{"compound": "AlH3(N(CH3)3) adsorbed on Al-terminated Al3Ti(110) precovered with 3.6 N(CH3)2 per nm²", "system": "in-plane cell area 1.4 nm²", "method": "optB88-vdW//rev-vdW-DF2", "remark": "the same calculation in rev-vdW-DF2 missed its lab check on clean surfaces; an adsorbed state may be short-lived; it may split as it lands", "adsorbate binding energy (negative = attractive) [eV]": -0.70}
{"compound": "SiH3N(CH3)2 adsorbed on Si-terminated PtSi(011) (axes b < a < c) with 6.3 Cl per nm² adsorbed beforehand", "system": "in-plane cell area 1.58 nm²", "method": "rev-vdW-DF2", "remark": "this method missed its lab check on clean surfaces", "adsorbate binding energy (negative = attractive) [eV]": -0.35}
{"compound": "NO adsorbed on CH2CHCH2-precovered Ir(111) with 2.9 CH2CHCH2 per nm²", "system": "in-plane cell area 1.03 nm²", "method": "rev-vdW-DF2", "remark": "this method missed its lab check on clean surfaces", "adsorbate binding energy (negative = attractive) [eV]": -2.34, "change in adsorption energy relative to the clean surface (positive = weaker binding) [eV]": -0.11}
{"compound": "Sc(Me-amd)Cp2 adsorbed on Al/Sc-terminated Al3Sc(111) precovered with 15.3 Al per nm²", "system": "2.03 nm² cell, Me-amd: N,N'-dimethylacetamidinate", "method": "optB88-vdW//rev-vdW-DF2", "remark": "the same calculation in rev-vdW-DF2 missed its lab check on clean surfaces; the surface itself rearranges; the layer rearranges into a higher form than its reference, and a lower one may exist", "adsorbate binding energy (negative = attractive) [eV]": -1.21}
{"compound": "O3 adsorbate on the clean (100) surface of nickel", "system": "non-dissociative adsorption, θ = 1.04 nm⁻²", "method": "vdW-DF2", "remark": "the same calculation in r2SCAN+rVV10 missed its lab check; at best metastable, as a reacted form is lower in r2SCAN+rVV10", "electronic adsorption energy ΔE_ads, exothermic negative [eV]": -3.80}
{"compound": "AlH(CH3)2 on the Al/Co-terminated (110) surface of CoAl at an initial Cl coverage of 6.6 atoms nm⁻²", "system": "in-plane cell area 0.91 nm²", "method": "optB88-vdW//rev-vdW-DF2", "remark": "the same calculation in rev-vdW-DF2 missed its lab check on clean surfaces", "adsorbate binding energy (negative = attractive) [eV]": -1.99}
{"compound": "SiH(NMe2)3 adsorbed on bare Pd(111)", "system": "coverage 0.95 per nm², intact", "method": "r2SCAN+rVV10", "remark": "this method missed its lab check; partly dissociated, with a bond stretched by over 18%; at best metastable, as a reacted form is lower in r2SCAN+rVV10", "electronic adsorption energy ΔE_ads, exothermic negative [eV]": -1.92}
{"compound": "PH3 adsorbed on low-cristobalite SiO2(101) with a surface Si–H density of 4.9 nm⁻²", "system": "non-dissociative adsorption, θ = 0.61 nm⁻²", "method": "ωB97M-V//r2SCAN+rVV10", "remark": "not checked against measurements", "electronic adsorption energy ΔE_ads, exothermic negative [eV]": -0.20}
{"compound": "BCl3 adsorbed on hydroxylated monoclinic ZrO2(-111), with 2.3 terminal OH, 2.3 bridging OH and 2.3 H2O per nm²", "system": "non-dissociative adsorption, θ = 0.75 nm⁻²", "method": "ωB97M-V//r2SCAN+rVV10", "remark": "not checked against measurements; a bond of the surface opens", "electronic adsorption energy ΔE_ads, exothermic negative [eV]": -2.24}
{"compound": "Ta(NMe2)5 adsorbed on a free monolayer of WS2", "system": "non-dissociative adsorption, θ = 0.72 nm⁻²", "method": "r2SCAN+rVV10", "remark": "not checked against measurements", "electronic adsorption energy ΔE_ads, exothermic negative [eV]": -0.80}
{"compound": "Ru(acac)3 adsorbed on Ru(10-15) precovered with 1.2 acac per nm²", "system": "1.69 nm² cell, acac: acetylacetonate", "method": "r2SCAN+rVV10//rev-vdW-DF2", "remark": "the same calculation in rev-vdW-DF2 missed its lab check on clean surfaces", "adsorbate binding energy (negative = attractive) [eV]": -5.46, "change in adsorption energy relative to the clean surface (positive = weaker binding) [eV]": 0.97}
{"compound": "Al(CH3)2Cl adsorbed on a NiAl(110) surface terminated by aluminum and nickel and already carrying 3.7 cyclopentadienyl ligands per square nanometer", "system": "in-plane cell area 1.64 nm²", "method": "RPBE//rev-vdW-DF2", "remark": "the same calculation in rev-vdW-DF2 missed its lab check on clean surfaces", "adsorbate binding energy (negative = attractive) [eV]": 0.08}
{"compound": "MoO2Br2 adsorbed on CO-precovered Mo(321) with 7.2 CO per nm²", "system": "in-plane cell area 1.11 nm²", "method": "r2SCAN+rVV10//rev-vdW-DF2", "remark": "the same calculation in rev-vdW-DF2 missed its lab check on clean surfaces; the layer rearranges into a higher form than its reference, and a lower one may exist; it may split as it lands", "adsorbate binding energy (negative = attractive) [eV]": -4.87}
{"compound": "SiH3N(CH3)2 adsorbed on the mixed nickel/silicon-terminated (111) face of NiSi already covered with 2.6 PF3 species per square nanometer", "system": "in-plane cell area 1.16 nm²", "method": "r2SCAN+rVV10//rev-vdW-DF2", "remark": "the same calculation in rev-vdW-DF2 missed its lab check on clean surfaces; the layer rearranges into a higher form than its reference, and a lower one may exist; an adsorbed state may be short-lived", "adsorbate binding energy (negative = attractive) [eV]": -1.42}
{"compound": "GaMe3 adsorbed on amorphous Ta2O5 with 4.7 OH per nm²", "system": "non-dissociative adsorption, θ = 0.79 nm⁻²", "method": "HSE06-D3//r2SCAN+rVV10", "remark": "not checked against measurements; one small patch, and a learned potential made the glass; the surface is metastable, as it has a lower form", "electronic adsorption energy ΔE_ads, exothermic negative [eV]": -1.32}
{"compound": "CO adsorbed on Al/Rh-terminated RhAl(110) precovered with 11.9 Al per nm²", "system": "1.01 nm² cell", "method": "optB88-vdW//rev-vdW-DF2", "remark": "the same calculation in rev-vdW-DF2 missed its lab check on clean surfaces; the surface itself rearranges", "adsorbate binding energy (negative = attractive) [eV]": -0.90, "change in adsorption energy relative to the clean surface (positive = weaker binding) [eV]": 0.91}